[r2SCAN meta-GGA] FeMn3Ge2 (Ibam, No. 72): largest local spin moment inside an integration sphere = 3.72 Bohr magnetons, total energy of the lowest non-AM ordering minus that of the lowest AM ordering = -158 meV per magnetic atom
[r2SCAN meta-GGA] ZnPdSc4 (P4/mmm, No. 123): largest local spin moment inside an integration sphere = 0.37 Bohr magnetons
[r2SCAN+U] Tl2201 (Cmce, No. 64): largest local spin moment inside an integration sphere = 0.56 Bohr magnetons, mean spin-splitting energy over the uppermost 1 eV of the occupied bands = 0.000 eV, mean spin-splitting energy over the first 1 eV of the unoccupied bands = 0.00 eV, total energy of the lowest non-AM ordering minus that of the lowest AM ordering = 0.0 meV per magnetic atom
[r2SCAN meta-GGA] Fe2ZrIn (Pmma): largest local spin moment inside an integration sphere = 2.55 Bohr magnetons, total energy of the lowest non-AM ordering minus that of the lowest AM ordering = -283 meV per magnetic atom
[r2SCAN meta-GGA] Mn2BaPN (Cmcm, No. 63): largest local spin moment inside an integration sphere = 3.32 Bohr magnetons, total energy of the lowest non-AM ordering minus that of the lowest AM ordering = -152 meV per magnetic atom
[r2SCAN meta-GGA] GaCo2Sc5 (I4/mcm, No. 140): largest local spin moment inside an integration sphere = 0.90 Bohr magnetons, total energy of the lowest non-AM ordering minus that of the lowest AM ordering = -9.5 meV per magnetic atom
[r2SCAN meta-GGA] Mn4MoV5 (P4/mmm, No. 123): largest local spin moment inside an integration sphere = 2.71 Bohr magnetons
[r2SCAN+U] Tl2NiGeO6 (C2/m): largest local spin moment inside an integration sphere = 1.70 Bohr magnetons
[r2SCAN+rVV10] Mo2CrSe2S4 (R3m, No. 160): largest local spin moment inside an integration sphere = 2.05 Bohr magnetons
[r2SCAN+U] TiMnSr2O6 (P4/mmm, No. 123): largest local spin moment inside an integration sphere = 2.54 Bohr magnetons
[r2SCAN meta-GGA] CoRuZnSn (F-43m): largest local spin moment inside an integration sphere = 1.21 Bohr magnetons
[r2SCAN meta-GGA] Ru2KCs3O8 (P-3m1, No. 164): largest local spin moment inside an integration sphere = 0.78 Bohr magnetons
[r2SCAN+rVV10] CeNaTeS (R3m, No. 160): largest local spin moment inside an integration sphere = 1.01 Bohr magnetons
[r2SCAN+U] MnBiSrSbO6 (Pc, No. 7): largest local spin moment inside an integration sphere = 4.20 Bohr magnetons, total energy of the lowest non-AM ordering minus that of the lowest AM ordering = -1.7 meV per magnetic atom
[r2SCAN+rVV10] NpSc2Tl2S6 (C2/m, No. 12): largest local spin moment inside an integration sphere = 2.92 Bohr magnetons
[r2SCAN+U] Cs2CoO3 (Cmce): largest local spin moment inside an integration sphere = 2.84 Bohr magnetons, total energy of the lowest non-AM ordering minus that of the lowest AM ordering = -0.4 meV per magnetic atom
[r2SCAN meta-GGA] PdMnSrAs2 (I-4m2, No. 119): largest local spin moment inside an integration sphere = 3.86 Bohr magnetons
[r2SCAN meta-GGA] Tc2LiNa3O6 (C2/m, No. 12): largest local spin moment inside an integration sphere = 1.70 Bohr magnetons
[r2SCAN meta-GGA] SnCoSc (Cmcm, No. 63): largest local spin moment inside an integration sphere = 1.27 Bohr magnetons
[r2SCAN+U] UTlO3 (Pm-3m, No. 221): largest local spin moment inside an integration sphere = 0.94 Bohr magnetons
[r2SCAN+U] GdTi2O5 (Pbam): largest local spin moment inside an integration sphere = 6.88 Bohr magnetons, total energy of the lowest non-AM ordering minus that of the lowest AM ordering = 0.0 meV per magnetic atom
[r2SCAN meta-GGA] CoGa2Se4 (I-4): largest local spin moment inside an integration sphere = 2.36 Bohr magnetons
[r2SCAN meta-GGA] PuRbSbO6 (Imma, No. 74): largest local spin moment inside an integration sphere = 2.03 Bohr magnetons, mean spin-splitting energy over the uppermost 1 eV of the occupied bands = 0.018 eV, mean spin-splitting energy over the first 1 eV of the unoccupied bands = 0.014 eV, total energy of the lowest non-AM ordering minus that of the lowest AM ordering = 1.3 meV per magnetic atom
[r2SCAN meta-GGA] InY5 (Cm, No. 8): largest local spin moment inside an integration sphere = 0.25 Bohr magnetons
[r2SCAN+U] Mo2FeCsO8 (P-3m1, No. 164): largest local spin moment inside an integration sphere = 4.05 Bohr magnetons
[r2SCAN meta-GGA] IrPtZnO6 (P-31c, No. 163): largest local spin moment inside an integration sphere = 0.96 Bohr magnetons
[r2SCAN meta-GGA] Ni3CoSc2 (P6_3/mmc, No. 194): largest local spin moment inside an integration sphere = 1.68 Bohr magnetons, total energy of the lowest non-AM ordering minus that of the lowest AM ordering = -64 meV per magnetic atom
[r2SCAN+rVV10] UBa2Na3Se6 (C2/m, No. 12): largest local spin moment inside an integration sphere = 1.35 Bohr magnetons
[r2SCAN+U] V4CoCuO12 (P1, No. 1): largest local spin moment inside an integration sphere = 2.56 Bohr magnetons
[r2SCAN meta-GGA] NbLaSi (I4/mmm, No. 139): largest local spin moment inside an integration sphere = 0.08 Bohr magnetons
[r2SCAN meta-GGA] Ir3RhFe4 (Pmmm, No. 47): largest local spin moment inside an integration sphere = 3.39 Bohr magnetons
[r2SCAN+U] ScFeF5 (P2_1/c, No. 14): largest local spin moment inside an integration sphere = 3.39 Bohr magnetons, mean spin-splitting energy over the uppermost 1 eV of the occupied bands = 0.000 eV, mean spin-splitting energy over the first 1 eV of the unoccupied bands = 0.004 eV, total energy of the lowest non-AM ordering minus that of the lowest AM ordering = 0.0 meV per magnetic atom